Calculated properties

Q: What does r2SCAN+SOC give for conduction electrons in AlCs3Ge2O7 (space group C2/c)?
A: The largest ratio of power factor to scattering time at room temperature is 2.7 ×10¹⁰ W/(m K² s), the largest ratio of power factor to scattering time at 600 K is 7.4 ×10¹⁰ W/(m K² s) and the largest ratio of power factor to scattering time at 900 K is 13 ×10¹⁰ W/(m K² s).

Q: What does r2SCAN give for AgBiZnO4 (space group Imma) (remark: without LO-TO splitting)?
A: The top zone-centre optical mode is 524 1/cm.

Q: What does r2SCAN+SOC give for electrons in Bi2Mo3O12 (space group P21/c)?
A: The largest ratio of power factor to scattering time at room temperature is 6.1 ×10¹⁰ W/(m K² s), the largest ratio of power factor to scattering time at 600 K is 10 ×10¹⁰ W/(m K² s) and the largest ratio of power factor to scattering time at 900 K is 11 ×10¹⁰ W/(m K² s).

Task: estimate the r2SCAN+U result for PdNi2F6 (space group P42/mnm) (T = 300 K).
Answer: cubic anharmonicity of the forces at classical thermal amplitudes as a percentage of the harmonic term 21, percent 4-phonon contribution to τ⁻¹ of heat-carrying phonons 9 and coherences' conductivity κC as a percentage of total lattice thermal conductivity 5